{"compound": "Ga₂Zn₂Pt₂Mg", "space_group": "R-3m, no. 166", "system": "neutral Ga vacancy, supercell of 28 atoms", "method": "HSE06", "density of states within about 0.4 eV of the Fermi level [states/eV per atom]": 0.260}